Calculated properties

monoclinic MoWS₃ (Pm, no. 6) by SOGGA11 -> volume 16 Å³/atom
monoclinic IrRhCo₁₀Ni₂ (Pm, no. 6) by SevenNet-l3i5 (machine-learned potential) -> volume 12 Å³/atom
Mg2TiSiN4 (Pmn21) by revTPSS -> volume 12 Å³/atom
triclinic Co₈P₈Te₅Se₃ (P1, no. 1) by PBEsol -> volume 16 Å³/atom
Cu11Al (P-62m) by SevenNet-0 (machine-learned potential) -> volume 12 Å³/atom
Nb4CoIr3Pb4 (P-43m) by r2SCAN -> volume 20 Å³/atom
hexagonal PdAg₃ (P6₃/mmc, no. 194) by PBEsol -> volume 16 Å³/atom
MgCdS2 (P-4m2) by HSE06 -> volume 24 Å³/atom